First-principles data

Q: What does DFT (r2SCAN) give for a Ga atom (bonded to 4 O; 3.57 Å from the defect) at interstitial H (charge -1; as a hydroxyl; nearest metals Ga at 2.4 Å, Zn at 2.5 Å, Ga at 3.1 Å, Ga at 3.6 Å and Zn at 3.6 Å) in low-density non-crystalline InGaZnO4 (mass density 5.24 g/cm³) (remark: such values missed their lab check; a learned potential made the glass; it may ionize in a larger cell; metals trap two of the electrons, and in HSE06 such forms are almost never as stable as charge +1; includes a lasting rearrangement of the glass)?
A: The ⁷¹Ga quadrupolar coupling constant C_Q is 19.0 MHz and the EFG asymmetry parameter η is 0.65.

Task: estimate the r²SCAN+rVV10 result for the reaction Al(CH3)3(g) → Al(CH3)2* + CH3* (dissociative adsorption; Al(CH3)2 goes to the N atom and CH3 to the Ga atom) at two top atoms that surface each other across a trough (bare Ga and bare N) on GaN(10-10) clean surface (surface supercell of 1.32 nm²).
Answer: interatomic distance of the newly created Al-N bond in the reaction product 1.89 angstrom and interatomic distance of the newly created C-Ga bond in the reaction product 2.00 angstrom

Task: estimate the r²SCAN+rVV10 on rescaled PBEsol geometries result for the (2 -1 1)-oriented surface of cubic NiAl in Pm-3m (unreconstructed, vicinal to Al-ended (100), third lowest-energy edge termination in PBEsol at midway chemical potentials, whose least coordinated atom is Al with 4 neighbours, with 1 more Al atom per period than the crystal and its terraces would have) (remark: not checked against measurements).
Answer: E_surf (chemical potentials midway between the pure elements' limits) 3.09 J/m²

Task: estimate the DFT (r2SCAN) result for N on O's site with added H near the interface of amorphous SiO2 on amorphous InGaZnO4 (model 2) (1.8 Å into the amorphous SiO2 from interface 1) (remark: one site in one model; one charge is only metastable; the passivant doesn't stay bonded at the defect; the same calculation in HSE06 missed its lab check).
Answer: ε(+3/+2) − E_VBM, a-InGaZnO4 -0.22 eV, ε(+2/0) − E_VBM, a-InGaZnO4 -0.13 eV and ε(+1/0) − E_VBM, a-InGaZnO4 -0.32 eV

Q: What does rev-vdW-DF2 give for the reaction Ru(cymene)(tmm)* → Ru(cyclo[C(CH(CH3)2)CHCHC(CH2)CHCH])(tmm)* + H* on Ru(0001) precovered with 5.0 H per nm² (1.59 nm² cell, cymene: p-cymene, tmm: trimethylenemethane) (remark: this method missed its lab check on clean surfaces' barriers; the search may have missed a lower arrangement of the layer)?
A: The reaction barrier measured from the adsorbed reactant is 0.26 eV and the ΔΔE_TS (covered − clean, each vs. gas phase) is 0.09 eV.

Task: estimate the DFT (r2SCAN) result for Al at the Σ5 (210)[001] symmetric tilt grain boundary in fcc Rh (substituting for Rh, 3.1 solute atoms per nm²).
Answer: d_min(Al-Rh) 2.35 angstrom, Bader charge on the aluminum solute 2.07 e and increase in normal expansion over the pure, solute-free grain boundary -0.06 angstrom

Task: estimate the r²SCAN+rVV10 result for SiHCl3 adsorbed on bare Co(0001) (coverage 1.19 per nm², intact) (remark: at best metastable, as a reacted form is lower in r2SCAN+rVV10).
Answer: shortest nonbonded Cl···Co distance between adsorbate Cl and surface Co 3.19 angstrom, largest-magnitude change in Si-Cl bond length on adsorption (signed) 0.004 angstrom and largest-magnitude change in Si-H bond length on adsorption (signed) 0.001 angstrom

Q: What does r²SCAN+rVV10 give for a Ti dopant on a Ga site in GaSb?
A: The Q_Bader(Ti), q = +1 is 1.36 e, the Q_Bader(Ti), q = 0 is 1.30 e and the Q_Bader(Ti), q = -1 is 1.16 e.

Q: What does r²SCAN+rVV10 with HSE06 band edges give for an interstitial Si atom in 3R-MoS2 in R3m (remark: a further charge may be stable; a lower state may be missing)?
A: The maximum stable charge state is 2 e and the lowest charge state that is stable is 0.00 e.

Task: estimate the ωB97X-D3(BJ) result for gaseous SnF4(NHMe2) (name: (dimethylamine)tetrafluorotin).
Answer: Hirshfeld charge on Sn 0.80 e, per-atom F Hirshfeld charge -0.29 e and Hirshfeld charge on the dimethylamine ligand 0.36 e

Task: estimate the r²SCAN on r²SCAN+rVV10 geometries result for a free-standing (111) film of 5 cation layers cut from monoclinic (P21/c) Hf0.5Zr0.5O2 (Hf and Zr in alternate planes, with 1 × (O replaced by 2 F) on each face per 49 Å² cell) (remark: not checked against measurements).
Answer: E_surf (mean of both faces, relative to the crystal and free HF and H2O at 0 K) 0.62 J/m², energy with respect to the bulk monoclinic (P21/c) phase and isolated HF and H2O molecules at 0 K 191.0 meV per cation, total-energy change per oxygen atom of the bare film replaced by 2 F, with uptake of HF and release of H2O (exothermic if negative) -2.403 eV and absolute vacuum-level difference between the two surfaces 0.03 eV

Q: What does scalar-relativistic LDA give for the isolated neutral He–Br diatomic system (lowest electronic state found, classical scattering, repulsive part of the potential, vs. center-of-mass energy) (remark: not checked against measurements)?
A: The momentum transfer cross-section σ_mt at a collision energy of 100 eV is 1.44 Å², the momentum transfer cross-section σ_mt at a collision energy of 300 eV is 0.708 Å², the momentum transfer cross-section σ_mt at a collision energy of 1000 eV is 0.262 Å² and the momentum transfer cross-section σ_mt at a collision energy of 3000 eV is 0.0938 Å².

Task: estimate the DFT (r2SCAN) result for a native O interstitial next to a C dopant on an Al site in α-Al2O3 in R-3c (charge +2, C1 symmetry, local vibrational mode: the 2nd highest of 5).
Answer: proportion of the vibrational mode's kinetic energy localised on the carbon of the defect 0.70, fraction of the mode's kinetic energy on one O atom 1.37 Å from the defect C atom 0.12, fraction of the mode's kinetic energy on an O atom 1.40 Å from the defect's C (larger fraction of 2 such atoms) 0.05, fractional contribution to the mode's kinetic energy from the smaller contributor of 2 oxygen atoms 1.40 Å from the defect's carbon 0.04, proportion of the vibrational mode's kinetic energy localised on the oxygen of the defect 0.04 and angle between the c axis and the displacement of the defect C atom 74 degrees

Task: estimate the hybrid DFT (HSE06) result for wurtzite Al0.67Sc0.33N with O on 12.5% of the anion sites and compensating vacancies on 4.17% of the cation sites (stress-free, one quasi-random Al30Sc16N42O6 cell, single domain) (remark: the same calculation in r2SCAN+rVV10 missed its lab check).
Answer: piezoelectric strain coefficient d33 22.6 pm/V, piezoelectric strain coefficient d31 -7.8 pm/V, piezoelectric strain coefficient d15 -2.1 pm/V and substrate-clamped piezoelectric response d33,f along c 12.93 pm/V

Q: What does PBEsol on HSE06 geometries give for substitutional Pt next to substitutional B in Si (charge 0, spin 1/2, about C3v symmetry, nucleus: Si with 4 Si at 2.35 to 2.38 Å, 7.83 Å from the atom with the most spin, mean of 3 alike)?
A: The ∫(ρ↑ − ρ↓) dV over the atom's Voronoi cell is 0.010 electrons.

Q: What does DFT (r2SCAN) give for an O atom (bonded to 4 In; 3.09 Å from the defect) at interstitial H (charge +1; as a hydroxyl; nearest metals In at 2.6 Å, In at 2.7 Å, In at 2.8 Å, Ga at 2.8 Å and In at 3.0 Å) in amorphous 3:1:1 indium-gallium-zinc oxide (remark: not checked against measurements; a learned potential made the glass; without the cell's charged background, about 0.2 eV higher per unit of positive charge; with the core hole its sign may differ)?
A: The initial-state ΔBE(O 1s) vs. the O mean in the defect-free film is 0.24 eV and the change in the atom's initial-state O 1s binding energy on introducing the defect is 0.28 eV.